Simulation summary

Within ωB97M-V//ωB97X-D3(BJ), the gas-phase reaction GeH(NH2)2⁻ → Ge(NH2)2 + H⁻ (remark: not checked against measurements) is found to have a reaction energy for dissociation at 0 K of 1.79 eV. HfSb (space group Cmcm) (r2SCAN structure, axes a < b < c) was studied in r²SCAN+SOC + Boltzmann transport with a constant mean free path (remark: the same calculation in r2SCAN missed its lab check; the mean Hall coefficient's sign depends on the scattering that is assumed), where its ordinary Hall effect (OHE) coefficient in a weak a-axis magnetic field at 295 K (negative for electrons) equals 0.571 ×10⁻¹⁰ m³/C, its low-field ordinary Hall constant at 295 K for a field applied along the b direction (positive if hole-like) equals 7.10 ×10⁻¹⁰ m³/C, its ordinary Hall coefficient R_0 in the low-field limit (T = 295 K, H ∥ c, negative for electrons) equals 2.61 ×10⁻¹⁰ m³/C and its directionally averaged low-field Hall coefficient R_0 at T = 295 K equals 3.43 ×10⁻¹⁰ m³/C.